DFT results

crystal & system & theory & remark & binding energy (positive if bound) relative to interstitial H 6.3 Å into the amorphous In$_3$GaZn$_2$O$_8$, Fermi level at the VBM of amorphous In$_3$GaZn$_2$O$_8$ [eV] \\
\hline
In-deficient site (V_In) with added H close to the a-HfO$_2$/a-In$_3$GaZn$_2$O$_8$ interface & 3.2 Å into the amorphous In3GaZn2O8 from interface 1 & HSE06 & one site in one model; includes a wider rearrangement of the stack; a broken-symmetry spin state; not checked against measurements & -0.22 \\